r²SCAN+rVV10 run on bare Rh(111), surface Rh atom (bonded to 9 Rh, and to O of the adsorbate; 0.1 Å above the adsorbate-free surface's top heavy atom) beside reacted WOCl4 (split into Cl2OW (on Rh) and 2 × Cl (on Rh)), coverage 1.01 per nm² (remark: other products may be lower) finished: smallest bond length d(Rh–Rh) = 2.66 Å, d_max(Rh–Rh) = 2.77 Å, d(Rh–O_ads) = 2.20 Å